r2SCAN+rVV10 gives monoclinic Sr4PdBi2Sb2 (C2/m) an average atomic basin volume of strontium from Bader analysis of 21.2 Å³, an average atomic basin volume of palladium from Bader analysis of 30.1 Å³, an average atomic basin volume of bismuth from Bader analysis of 44.1 Å³ and an average atomic basin volume of antimony from Bader analysis of 45.9 Å³.
r²SCAN predicts that rhombohedral Hf2Pd3Au3 (R32) has an average atomic basin volume of hafnium from Bader analysis of 12.8 Å³, an average atomic basin volume of palladium from Bader analysis of 17.5 Å³ and an average atomic basin volume of gold from Bader analysis of 19.8 Å³.
r²SCAN predicts that MgZrPdAu (F-43m) has an average atomic basin volume of magnesium from Bader analysis of 5.8 Å³, an average atomic basin volume of zirconium from Bader analysis of 13.9 Å³, an average atomic basin volume of palladium from Bader analysis of 24.5 Å³ and an average atomic basin volume of gold from Bader analysis of 27.8 Å³.
r²SCAN gives orthorhombic NbNiP2 (Pnma) an average atomic basin volume of niobium from Bader analysis of 12.5 Å³, an average atomic basin volume of nickel from Bader analysis of 10.6 Å³ and an average atomic basin volume of phosphorus from Bader analysis of 15.9 Å³.
r2SCAN+rVV10 gives rhombohedral Fr4HgSb2 (R-3m) an average atomic basin volume of francium from Bader analysis of 51.2 Å³, an average atomic basin volume of mercury from Bader analysis of 39.4 Å³ and an average atomic basin volume of antimony from Bader analysis of 61.7 Å³.
r²SCAN predicts that tetragonal Y2Zn2Sn (P4/mbm) has an average atomic basin volume of yttrium from Bader analysis of 17.4 Å³, an average atomic basin volume of zinc from Bader analysis of 22.5 Å³ and an average atomic basin volume of tin from Bader analysis of 32.7 Å³.
r2SCAN+rVV10 predicts that CsLiSrCl4 (P21/m) has an average atomic basin volume of cesium from Bader analysis of 38.7 Å³, an average atomic basin volume of lithium from Bader analysis of 3.3 Å³, an average atomic basin volume of strontium from Bader analysis of 18.8 Å³ and an average atomic basin volume of chlorine from Bader analysis of 34.5 Å³.
r2SCAN+rVV10 predicts that tetragonal RaSr3Cl8 (I4/mmm) has an average atomic basin volume of radium from Bader analysis of 29.3 Å³, an average atomic basin volume of strontium from Bader analysis of 19.0 Å³ and an average atomic basin volume of chlorine from Bader analysis of 32.4 Å³.
r2SCAN+rVV10 gives Cs2AgCl2F2 (Cmce) an average atomic basin volume of cesium from Bader analysis of 34.3 Å³, an average atomic basin volume of silver from Bader analysis of 16.3 Å³, an average atomic basin volume of chlorine from Bader analysis of 33.0 Å³ and an average atomic basin volume of fluorine from Bader analysis of 14.6 Å³.
r²SCAN gives monoclinic Ac(CN2)F (P21/m) an average atomic basin volume of actinium from Bader analysis of 21.3 Å³, an average atomic basin volume of carbon from Bader analysis of 6.5 Å³, an average atomic basin volume of nitrogen from Bader analysis of 16.6 Å³ and an average atomic basin volume of fluorine from Bader analysis of 12.3 Å³.
r²SCAN gives tetragonal strontium chromate (SrCrO4) (I41/a) an average atomic basin volume of strontium from Bader analysis of 16.6 Å³, an average atomic basin volume of chromium from Bader analysis of 6.8 Å³ and an average atomic basin volume of oxygen from Bader analysis of 14.9 Å³.
r2SCAN+U predicts that trigonal Rb3Cu2NiCl9 (P-3m1) has an average atomic basin volume of rubidium from Bader analysis of 25.4 Å³, an average atomic basin volume of copper from Bader analysis of 10.7 Å³, an average atomic basin volume of nickel from Bader analysis of 10.2 Å³ and an average atomic basin volume of chlorine from Bader analysis of 26.4 Å³.
r2SCAN+U predicts that monoclinic Mn3Cr2O8 (C2/m) has an average atomic basin volume of manganese from Bader analysis of 7.6 Å³, an average atomic basin volume of chromium from Bader analysis of 7.9 Å³ and an average atomic basin volume of oxygen from Bader analysis of 12.2 Å³.
r2SCAN+rVV10 gives Y4Sb2AsS (P2/m) an average atomic basin volume of yttrium from Bader analysis of 16.1 Å³, an average atomic basin volume of antimony from Bader analysis of 39.6 Å³, an average atomic basin volume of arsenic from Bader analysis of 34.2 Å³ and an average atomic basin volume of sulfur from Bader analysis of 30.1 Å³.
r²SCAN gives tetragonal Mo2Ru3Ga (P4/mmm) an average atomic basin volume of molybdenum from Bader analysis of 13.5 Å³, an average atomic basin volume of ruthenium from Bader analysis of 15.9 Å³ and an average atomic basin volume of gallium from Bader analysis of 10.9 Å³.
r2SCAN+rVV10 predicts that triclinic Ba(NH3)2Se2 (P-1) has an average atomic basin volume of barium from Bader analysis of 26.6 Å³, an average atomic basin volume of nitrogen from Bader analysis of 17.5 Å³, an average atomic basin volume of hydrogen from Bader analysis of 4.1 Å³ and an average atomic basin volume of selenium from Bader analysis of 34.7 Å³.